- Ga<sub>2</sub>ScInO<sub>6</sub> in R3, neutral indium vacancy (V<sub>In</sub>), 40-atom cell: PBEsol mean outward shift of the defect site's first shell of neighbours 0.141 Å, largest shift of a host atom 0.178 Å
- MgZn5O6 in Cm, neutral O vacancy (site 5 of 6), 36-atom cell: PBEsol mean outward shift of the defect site's first shell of neighbours -0.163 Å, largest shift of a host atom 0.274 Å
- Tl<sub>3</sub>NbS<sub>2</sub>Se<sub>2</sub> in Fmm2, neutral sulfur-on-thallium antisite defect (S<sub>Tl</sub>) (6-fold site), 32-atom cell: PBE mean outward shift of the defect site's first shell of neighbours 0.240 Å, largest shift of a host atom 1.114 Å
- Pb2SSe in P4/nmm, neutral Se-on-Pb antisite (next to 1 S and 5 Se), 32-atom cell: rev-vdW-DF2 mean outward shift of the defect site's first shell of neighbours -0.002 Å, largest shift of a host atom 0.320 Å
- InSb3Te6 in Cm, neutral Te vacancy (site 5 of 6), 30-atom cell: r2SCAN+D3(BJ) mean outward shift of the defect site's first shell of neighbours -0.056 Å, largest shift of a host atom 0.360 Å
- RuNiGe<sub>4</sub> in R-3m, neutral nickel vacancy (V<sub>Ni</sub>), 24-atom cell: PBE mean outward shift of the defect site's first shell of neighbours -0.002 Å, largest shift of a host atom 0.102 Å
- Zn5SSe3Te in Imm2, neutral Se vacancy (site 2 of 3), 30-atom cell: r²SCAN mean outward shift of the defect site's first shell of neighbours -0.139 Å, largest shift of a host atom 0.757 Å
- Au<sub>2</sub>PbP<sub>2</sub> in Cmcm, neutral phosphorus vacancy (V<sub>P</sub>), 30-atom cell: PBEsol mean outward shift of the defect site's first shell of neighbours -0.016 Å, largest shift of a host atom 1.606 Å
- ZrMoS<sub>4</sub> in P-6m2, neutral zirconium-on-molybdenum antisite defect (Zr<sub>Mo</sub>), 24-atom cell: PBE+D3(BJ) mean outward shift of the defect site's first shell of neighbours 0.089 Å, largest shift of a host atom 0.095 Å
- w-BN in P63mc, neutral N vacancy, 48-atom cell: PBE mean outward shift of the defect site's first shell of neighbours 0.026 Å, largest shift of a host atom 0.110 Å
- ordered W<sub>0.5</sub>Mo<sub>0.5</sub>SeS in P-6m2, neutral tungsten-on-selenium antisite defect (W<sub>Se</sub>), 24-atom cell: rev-vdW-DF2 mean outward shift of the defect site's first shell of neighbours -0.053 Å, largest shift of a host atom 0.072 Å
- B2 AlIr in Pm-3m, neutral aluminum vacancy (V<sub>Al</sub>), 32-atom cell: r²SCAN mean outward shift of the defect site's first shell of neighbours 0.011 Å, largest shift of a host atom 0.060 Å
- Mg<sub>5</sub>ZnO<sub>6</sub> in Amm2, neutral zinc vacancy (V<sub>Zn</sub>), 48-atom cell: PBEsol mean outward shift of the defect site's first shell of neighbours 0.174 Å, largest shift of a host atom 0.192 Å
- CsKO in F-43m, neutral K vacancy, 48-atom cell: LDA mean outward shift of the defect site's first shell of neighbours 0.599 Å, largest shift of a host atom 0.599 Å
- alpha-AlF3 in R-3c, neutral F vacancy, 32-atom cell: PBEsol mean outward shift of the defect site's first shell of neighbours -0.030 Å, largest shift of a host atom 0.079 Å
- Cu<sub>3</sub>PS<sub>4</sub> in Pmn2<sub>1</sub>, neutral sulfur-on-copper antisite defect (S<sub>Cu</sub>) (site 2 of 2), 32-atom cell: PBE mean outward shift of the defect site's first shell of neighbours 0.226 Å, largest shift of a host atom 0.616 Å